Computed values

HSE06 on r2SCAN geometries gives an O atom (bonded to 1 In and 3 Zn; 3.26 Å from the defect) at an O vacancy holding one H (charge +1; as H on metal; the missing O was bonded to 1 Ga and 2 Zn; nearest metals Ga at 1.8 Å, Zn at 2.1 Å, Zn at 2.8 Å, Zn at 3.2 Å and Zn at 3.3 Å) in amorphous In-Ga-Zn oxide (In:Ga:Zn = 1:1:4) (remark: such values missed their lab check; a learned potential made the glass) a ¹⁷O quadrupolar coupling constant C_Q of 3.95 MHz.

HSE06 on r2SCAN geometries gives an O atom (bonded to 1 In, 2 Ga and 1 Zn; 2.69 Å from the defect) at an O vacancy (charge +2; the missing O was bonded to 1 In, 1 Ga and 2 Zn; nearest metals Ga at 2.0 Å, Zn at 2.1 Å, Zn at 2.5 Å, In at 2.7 Å and Ga at 3.5 Å) in amorphous In-Ga-Zn oxide (In:Ga:Zn = 1:3:2) (remark: such values missed their lab check; a learned potential made the glass; includes a lasting rearrangement of the glass) a ¹⁷O quadrupolar coupling constant C_Q of 2.42 MHz.

LAK on r2SCAN geometries predicts that an O atom (bonded to 1 In, 1 Ga and 2 Zn; to 1 In, 1 Ga and 1 Zn without the defect; 3.17 Å from the defect) at an O vacancy holding two H (charge +2; as one H on metal and a hydroxyl; the missing O was bonded to 2 In and 1 Ga; nearest metals Ga at 1.7 Å, In at 2.3 Å, In at 2.9 Å, In at 3.3 Å and Zn at 3.4 Å) in amorphous oxide with a metal composition of In:Ga:Zn = 3:1:1 (remark: such values missed their lab check; a learned potential made the glass; includes a lasting rearrangement of the glass) has a ¹⁷O quadrupolar coupling constant C_Q of -4.00 MHz.

r2SCAN gives an O atom (bonded to 3 In and 1 Ga; 3.74 Å from the defect) at an O vacancy holding two H (charge 0; as two H on metals; the missing O was bonded to 2 Ga and 1 Zn; nearest metals Zn at 1.7 Å, Ga at 1.9 Å, Ga at 2.1 Å, Ga at 3.1 Å and Zn at 3.3 Å) in amorphous oxide with a metal composition of In:Ga:Zn = 1:2:1 (remark: such values missed their lab check; a learned potential made the glass) a ¹⁷O quadrupolar coupling constant C_Q of 1.64 MHz and a quadrupole asymmetry parameter η of 0.69.

HSE06 on r2SCAN geometries predicts that an O atom (bonded to 1 In and 3 Ga at 1.83 to 2.62 Å) in amorphous In-Ga oxide (In:Ga = 1:5) (defect-free, quenched sample 5) (remark: such values missed their lab check; a learned potential made the glass) has a ¹⁷O quadrupolar coupling constant C_Q of 4.13 MHz.

HSE06 on r2SCAN geometries predicts that an O atom (bonded to 3 In and 1 Ga at 1.93 to 2.25 Å) in amorphous In-Ga oxide (In:Ga = 2:1) (defect-free, quenched sample 4) (remark: such values missed their lab check; a learned potential made the glass) has a ¹⁷O quadrupolar coupling constant C_Q of 2.33 MHz.

r2SCAN predicts that an O atom (bonded to 3 Ga; 3.43 Å from the defect) at an O vacancy holding one H (charge +1; as H on metal; the missing O was bonded to 2 Ga and 2 Zn; nearest metals Zn at 1.9 Å, Ga at 1.9 Å, Zn at 2.4 Å, Ga at 2.4 Å and Zn at 3.4 Å) in amorphous Ga-Zn oxide (Ga:Zn = 2:1) (remark: such values missed their lab check; a learned potential made the glass) has a ¹⁷O quadrupolar coupling constant C_Q of 4.41 MHz and a quadrupole asymmetry parameter η of 0.36.

HSE06 on r2SCAN geometries gives an O atom (bonded to 2 In, 1 Ga and 1 Zn at 1.93 to 2.20 Å) in amorphous In-Ga-Zn oxide (In:Ga:Zn = 2:1:2) (defect-free, quenched sample 7) (remark: such values missed their lab check; a learned potential made the glass) a ¹⁷O quadrupolar coupling constant C_Q of -3.53 MHz.

LAK on r2SCAN geometries gives an O atom (of a hydroxyl; neighbours In at 2.13 Å (which has 6 O), In at 2.29 Å (5 O), In at 2.36 Å (6 O); H at 0.968 Å; 0.97 Å from the defect) at interstitial H (charge +1; as a hydroxyl; nearest metals In at 2.5 Å, In at 2.6 Å, In at 2.7 Å, In at 2.8 Å and In at 3.2 Å) in amorphous In-Zn oxide (In:Zn = 5:1) (remark: such values missed their lab check; a learned potential made the glass) a ¹⁷O quadrupolar coupling constant C_Q of -6.76 MHz and a quadrupole asymmetry parameter η of 0.54.

LAK on r2SCAN geometries gives an O atom (bonded to 1 Ga and 3 Zn; 3.57 Å from the defect) at interstitial H (charge +1; as a hydroxyl; nearest metals Zn at 2.6 Å, Zn at 2.6 Å, Zn at 2.7 Å, Zn at 3.1 Å and Ga at 3.4 Å) in amorphous GaZnO_x (Ga/Zn = 1/5) (remark: such values missed their lab check; a learned potential made the glass; includes a lasting rearrangement of the glass) a ¹⁷O quadrupolar coupling constant C_Q of 2.22 MHz.

HSE06 on r2SCAN geometries predicts that an O atom (bonded to 3 In; 3.11 Å from the defect) at an O vacancy with one H 2.7 Å away (charge -1; as H on metal; the missing O was bonded to 1 In, 1 Ga and 1 Zn; the metals nearest to the vacant site are Zn at 1.8 Å, In at 1.8 Å, In at 2.8 Å, In at 2.9 Å and Ga at 3.1 Å) in amorphous oxide with a metal composition of In:Ga:Zn = 4:2:3 (remark: such values missed their lab check; a learned potential made the glass; metals trap two of the electrons, and in HSE06 such forms are almost never as stable as charge +1) has a ¹⁷O quadrupolar coupling constant C_Q of 3.85 MHz.

LAK on r2SCAN geometries predicts that an O atom (bonded to 4 Zn; 2.97 Å from the defect) at interstitial H (charge -1; as H on metal; nearest metals Zn at 1.6 Å, Zn at 1.7 Å, Ga at 2.7 Å, Zn at 3.0 Å and Ga at 3.5 Å) in amorphous GaZnO_x (Ga/Zn = 1/2) (remark: such values missed their lab check; a learned potential made the glass; usually not the lowest form at this charge; includes a lasting rearrangement of the glass) has a ¹⁷O quadrupolar coupling constant C_Q of -1.77 MHz.

r2SCAN predicts that an O atom (bonded to 2 In and 2 Zn at 1.93 to 2.25 Å) in amorphous oxide with a metal composition of In:Ga:Zn = 2:1:3 (defect-free, melt-quenched sample 6) (remark: such values missed their lab check; a learned potential made the glass; the sign means little, as η is near 1) has a ¹⁷O quadrupolar coupling constant C_Q of -2.37 MHz and a quadrupole asymmetry parameter η of 0.94.

HSE06 on r2SCAN geometries predicts that an O atom (bonded to 2 Ga and 1 Zn; 3.04 Å from the defect) at interstitial H (charge +1; as a hydroxyl; nearest metals Ga at 2.3 Å, Zn at 2.4 Å, Zn at 2.5 Å, Ga at 2.7 Å and Ga at 2.8 Å) in amorphous Ga-Zn oxide (Ga:Zn = 1:1) (remark: such values missed their lab check; a learned potential made the glass) has a ¹⁷O quadrupolar coupling constant C_Q of 4.59 MHz.

r2SCAN predicts that an O atom (bonded to 2 In and 2 Zn; 2.68 Å from the defect) at interstitial H (charge +1; as a hydroxyl; nearest metals Zn at 2.4 Å, In at 2.5 Å, In at 2.6 Å, In at 2.7 Å and Zn at 2.8 Å) in amorphous InZnO_x (In/Zn = 2/1) (remark: such values missed their lab check; a learned potential made the glass) has a ¹⁷O quadrupolar coupling constant C_Q of -1.64 MHz and a quadrupole asymmetry parameter η of 0.35.

LAK on r2SCAN geometries gives an O atom (bonded to 1 In and 3 Zn; 3.80 Å from the defect) at an O vacancy holding one H (charge +1; as H on metal; the missing O was bonded to 3 In and 1 Zn; nearest metals In at 2.0 Å, In at 2.3 Å, Zn at 2.6 Å, In at 2.7 Å and In at 3.6 Å) in amorphous InZnO_x (In/Zn = 1/3) (remark: such values missed their lab check; a learned potential made the glass) a ¹⁷O quadrupolar coupling constant C_Q of 3.47 MHz.

r2SCAN gives an O atom (bonded to 1 In, 1 Ga and 1 Zn; 2.32 Å from the defect) at an O vacancy holding one H (charge -1; as H on metal; the missing O was bonded to 1 In, 1 Ga and 1 Zn; nearest metals Zn at 1.7 Å, In at 1.9 Å, Ga at 2.3 Å, Ga at 2.6 Å and Ga at 3.1 Å) in amorphous InGaZnO$_{4}$ (remark: such values missed their lab check; a learned potential made the glass; it may ionize in a larger cell; metals trap two of the electrons, and in HSE06 such forms are almost never as stable as charge +1) a ¹⁷O quadrupolar coupling constant C_Q of 5.55 MHz and a quadrupole asymmetry parameter η of 0.13.

LAK on r2SCAN geometries predicts that an O atom (bonded to 2 Ga and 1 Zn; to 2 Ga without the defect; 3.26 Å from the defect) at interstitial H (charge -1; as a hydroxyl; nearest metals Ga at 2.2 Å, Ga at 2.7 Å, Ga at 2.7 Å, Ga at 2.8 Å and In at 3.0 Å) in amorphous In-Ga-Zn oxide (In:Ga:Zn = 1:4:1) (remark: such values missed their lab check; a learned potential made the glass; metals trap two of the electrons, and in HSE06 such forms are almost never as stable as charge +1; includes a lasting rearrangement of the glass) has a ¹⁷O quadrupolar coupling constant C_Q of 4.76 MHz.

r2SCAN gives an O atom (bonded to 2 In and 2 Zn; 3.92 Å from the defect) at an O vacancy (charge 0; the missing O was bonded to 5 Zn; nearest metals Zn at 1.7 Å, Zn at 1.8 Å, Zn at 2.0 Å, Zn at 2.1 Å and Zn at 2.5 Å) in amorphous InZnO_x (In/Zn = 1/2) (remark: such values missed their lab check; a learned potential made the glass; it may ionize in a larger cell; the sign means little, as η is near 1) a ¹⁷O quadrupolar coupling constant C_Q of -0.72 MHz and a quadrupole asymmetry parameter η of 0.91.

r2SCAN gives an O atom (bonded to 2 In and 1 Ga; 3.75 Å from the defect) at interstitial H (charge +1; as a hydroxyl; nearest metals In at 2.7 Å, In at 2.7 Å, In at 2.8 Å, Ga at 3.0 Å and Ga at 3.4 Å) in amorphous InGaO_x (In/Ga = 1/1) (remark: such values missed their lab check; a learned potential made the glass) a ¹⁷O quadrupolar coupling constant C_Q of 6.53 MHz and a quadrupole asymmetry parameter η of 0.07.

HSE06 on r2SCAN geometries gives an O atom (bonded to 3 Ga at 1.81 to 1.99 Å) in amorphous GaZnO_x (Ga/Zn = 5/1) (defect-free, melt-quenched sample 8) (remark: such values missed their lab check; a learned potential made the glass) a ¹⁷O quadrupolar coupling constant C_Q of 4.59 MHz.

HSE06 on r2SCAN geometries predicts that an O atom (bonded to 2 In and 1 Ga; 3.69 Å from the defect) at interstitial H (charge +1; as a hydroxyl; nearest metals Zn at 2.4 Å, Zn at 2.5 Å, In at 2.6 Å, Ga at 2.6 Å and Ga at 2.8 Å) in amorphous oxide with a metal composition of In:Ga:Zn = 4:1:1 (remark: such values missed their lab check; a learned potential made the glass) has a ¹⁷O quadrupolar coupling constant C_Q of 5.94 MHz.

HSE06 on r2SCAN geometries predicts that an O atom (bonded to 2 In and 1 Ga; 2.75 Å from the defect) at interstitial H (charge -1; as H on metal; nearest metals In at 1.8 Å, Zn at 1.9 Å, Ga at 2.3 Å, In at 2.6 Å and In at 3.5 Å) in amorphous oxide with a metal composition of In:Ga:Zn = 2:3:1 (remark: such values missed their lab check; a learned potential made the glass; usually not the lowest form at this charge; includes a lasting rearrangement of the glass) has a ¹⁷O quadrupolar coupling constant C_Q of 4.09 MHz.

r2SCAN gives an O atom (bonded to 2 In and 2 Ga at 1.83 to 2.22 Å) in amorphous oxide with a metal composition of In:Ga:Zn = 3:2:1 (defect-free, melt-quenched sample 5) (remark: such values missed their lab check; a learned potential made the glass) a ¹⁷O quadrupolar coupling constant C_Q of -3.01 MHz and a quadrupole asymmetry parameter η of 0.24.